Simulation summary

With r2SCAN-L, we obtain for a nanosheet of Sc2PTe2 (R-3m, rhombohedral) (3-layer-thick film) a near-Fermi-level density of states (DOS, window half-width ≈ 0.2 eV) of 0.503 states/eV per atom.
Calculations on a (001) film of LaSn (about 13 Å thick, with Ba for the outermost La) with PBEsol yield a near-Fermi-level density of states (DOS, window half-width ≈ 0.2 eV) of 0.904 states/eV per atom.